Simulation summary

Formula & Symmetry & Theory & Result \\
\hline
MgGa2As2 & P2/m & r²SCAN & formation energy per atom -0.40 eV atom⁻¹ \\
Pd$_3$Cu$_2$Au$_4$ & C2/m, no. 12 & r²SCAN & maximum ρλ over the transport axes 13.4 ×10⁻¹⁶ Ω m² \\
Pb$_2$HfTiO$_6$ & I4mm, no. 107 & r²SCAN shifted to the HSE06 gap + spin-orbit coupling & lowest photon energy with direct absorption coefficient α$_{dir}$ ≥ 1 μm⁻¹ 3.74 eV; calculated onset–gap separation (E$_{onset}$ − E$_{gap}$) 0.39 eV; lowest photon energy with direct absorption coefficient α$_{dir}$ ≥ 10 μm⁻¹ 4.28 eV; linear absorption coefficient (direct transitions, 589 nm) 0.00 per μm; ideal PCE at 0.5 μm absorber thickness (direct transitions only) 0.4 % \\
K$_5$AmO$_6$ & C2/m, no. 12 & r²SCAN & electron band mass 35.00 m0 \\
Fe$_3$RhPt$_{12}$ & P4/mmm, no. 123 & r²SCAN & formation energy per atom -0.23 eV atom⁻¹ \\
Y$_3$Zn$_2$Ga & P4/mmm, no. 123 & r²SCAN & shear modulus 40.5 GPa; modulus of elasticity in tension 101 GPa; Poisson ratio 0.25; D$_{calc}$ 5.70 g/cm^3; bulk modulus under hydrostatic loading 67.3 GPa; universal elastic anisotropy index 0.73 \\
Sr$_2$LaIrO$_6$ & C2/m, no. 12 & r²SCAN & energy separation to the next valence band of the same spin 0.34 eV \\
La$_2$BiRhO$_6$ & P2$_1$/c, no. 14 & r²SCAN & 5d-projected electron count per La site in the occupied bands 1.2; barycentre of the filled part of the La 5d band referenced to the valence band edge E$_v$ -4.03 eV; 4f-projected electron count per La site in the occupied bands 0.2; barycentre of the filled part of the La 4f band referenced to the valence band edge E$_v$ -2.97 eV; 6s-projected electron count per Bi site in the occupied bands 1.7; barycentre of the filled part of the Bi 6s band referenced to the valence band edge E$_v$ -8.93 eV \\
CsNaMoBr$_6$ & P312, no. 149 & r²SCAN+U+rVV10 shifted to the HSE06 gap & calculated onset–gap separation (E$_{onset}$ − E$_{gap}$) 0.22 eV; lowest photon energy with direct absorption coefficient α$_{dir}$ ≥ 10 μm⁻¹ 2.36 eV; linear absorption coefficient (direct transitions, 589 nm) 3.2 per μm; ideal PCE at 0.5 μm absorber thickness (direct transitions only) 24.1 % \\
SrYSb & I4/mmm & r²SCAN+rVV10 & N(E$_F$) with SOC 0.59 per eV per atom \\
C$_2$H$_8$NNaO$_6$P$_2$ & P$\bar{1}$, no. 2 & r²SCAN+rVV10 & rate of change of the band gap with pressure 118 meV/GPa; calculated ∂E$_g$/∂(ln V) -3.07 eV; calculated hydrostatic deformation potential of the lowest direct gap (dE/d ln V) -2.65 eV; bulk modulus under hydrostatic loading 26.0 GPa \\
RbCoCr$_2$O$_8$ & P$\bar{1}$, no. 2 & r²SCAN+U & average Bader volume of Rb 27.9 Å3; average Bader volume of Co 7.0 Å3; average Bader volume of Cr 7.1 Å3; average Bader volume of O 15.6 Å3 \\
Rb2Hg3Cl8 & C2/m & r²SCAN+rVV10 & electron band mass 0.68 m0 \\
LaPt$_2$Ga & Pnma, no. 62 & r²SCAN & DOS at the Fermi level 0.54 per eV per atom \\
Ca$_5$Rh$_2$Sn & I4/mcm, no. 140 & r²SCAN & formation energy per atom -0.52 eV atom⁻¹ \\
TiSnS$_3$ & P2$_1$/m, no. 11 & r²SCAN+rVV10 & 400–700 nm absorption cross section per volume of a sphere in water in the small-particle limit 12 μm²/μm³; 700–1350 nm absorption cross section per volume of a sphere in water in the small-particle limit 4.3 μm²/μm³ \\